Calculated properties

When a (100) surface slab of CoFe (around 8 angstroms thick, outermost iron swapped out for platinum) is calculated with DFT (r2SCAN), the magnetic moment is 2.01 μB per atom. We ran PET-OMAD-S (machine-learned potential) on a neutral Pb-on-S antisite defect (Pb(S)) in SnPbSSe in R3m, No. 160 (vs. pure elements, 28 atoms/cell) and found that its formation energy is 2.21 eV. Experimentally, NiSbS (P213) has a = 5.9 Å (pyrite-like) and a density of 6.65 g/cm³ (ullmannite, specific gravity of mineral). When NiSbS in P213, No. 198 is calculated with DFT (PBE), the lattice constant a is 5.956 Å, the density is 6.682 g/cm³, the mean distance to the nearest neighbour is 2.441 Å and the shortest distance between two atoms is 2.378 Å. When the (100) surface of D022-TiGa3 in I4/mmm (7.6 Å film) is calculated with PBE+rVV10L, the work function is 4.42 eV.